Ta₈AlGaGe₂ (space group P422), (001) biaxial strain, ε = -1.2%
functional: hybrid DFT (HSE06)
average volume per atom: 16.5 Å^3/atom

Nb₅Sn (space group Cmmm)
functional: hybrid DFT (HSE06)
Θ_D (elastic): 326.7 K

PtNiSi (space group P4/nmm)
functional: hybrid DFT (HSE06)
remark: without LO-TO splitting
maximum zone-center phonon frequency (no LO-TO splitting): 463 cm⁻¹

Hf₄Al₂CB (space group P-3m1)
functional: DFT (r2SCAN)
D_calc: 9.548 g/cm³
⟨d_NN⟩: 2.476 Å
lattice parameter a: 3.309 Å
c: 14.51 Å
mean B-site bond distance (CN = 6): 2.313 Å